Computed values

DFT (r2SCAN) predicts that Rb6K12Tm5IrV12O48 (P-31m) (remark: 4f levels left out) has a calculated band gap of 2.1 eV.
DFT (r2SCAN) predicts that Pd3Ge (No. 62) has a calculated band gap of 0.0 eV.
hybrid DFT (HSE06) predicts that CoSiTe (P21/c) has a calculated band gap of 0.9 eV.
DD-RSH-CAM with spin-orbit coupling gives Na2InAlSe4 (No. 121) a calculated band gap of 3.2 eV.
hybrid DFT (HSE06) gives CmZnPO (R-3m) a calculated band gap of 1.9 eV.
hybrid DFT (HSE06) predicts that Ti7SnNb4O26 (P2/m) has a calculated band gap of 3.8 eV.
hybrid DFT (HSE06) predicts that Bi17CmSb6Se36 (No. 6) has a calculated band gap of 1.1 eV.
r2SCAN+D4 predicts that PtAuSe4 (P2/m) has a calculated band gap of 0.0 eV.
DFT (r2SCAN) gives Ti8P9 (No. 164) a calculated band gap of 0.0 eV.
r2SCANh predicts that Mg11InSe4S8 (P1) has a calculated band gap of 1.4 eV.
DFT (r2SCAN) predicts that RbCuMo2O8 (No. 147) has a calculated band gap of 1.4 eV.
hybrid DFT (HSE06) predicts that Ag2Al4AsPS4 (Pmc21) has a calculated band gap of 2.6 eV.
hybrid DFT (HSE06) gives Gd5Sc3O12 (No. 148) a calculated band gap of 5.5 eV.
hybrid DFT (HSE06) gives Sc3GeN2 (No. 194) a calculated band gap of 0.0 eV.
hybrid DFT (HSE06) predicts that BiSc3O6 (No. 206) has a calculated band gap of 3.1 eV.
hybrid DFT (HSE06) gives MgZnAl2GeTe3 (No. 25) a calculated band gap of 1.9 eV.
hybrid DFT (HSE06) gives NaMnAlO4 (Pmmn) a calculated band gap of 4.3 eV.
DFT (r2SCAN) gives SrY2Rh9 (No. 166) a calculated band gap of 0.0 eV.
HSE06+D3 gives BiScS3 (No. 148) a calculated band gap of 2.1 eV.
r2SCANh predicts that TlAg8Mg16Ga7S32 (No. 111) has a calculated band gap of 2.9 eV.
When ZnO (phase not stated) is measured, the band gap is 3.4 eV (bulk, experimental value). DD-r2SCANH with spin-orbit coupling gives h-BN-type ZnO (P63/mmc) a calculated band gap of 3.6 eV.
When MoTe2 (P63/mmc) is measured, the band gap is 1.0 eV (2H). DD-r2SCANH with spin-orbit coupling predicts that 2H-MoTe2 (P63/mmc) has a calculated band gap of 1.1 eV.
r2SCAN+rVV10 predicts that CsYZnTe3 (No. 63) has a calculated band gap of 1.7 eV.
hybrid DFT (HSE06) predicts that Lu15IrO24 (No. 5) has a calculated band gap of 3.4 eV.